First-principles data

Zr₃Ti₃Ta₂N₂ (Fmmm) by PBEsol (remark: doubtful: the cell and its end members may not have kept one structure) → energy of mixing from Ti3TaN and Zr3TaN in the Pm-3m structure 19.41 meV/atom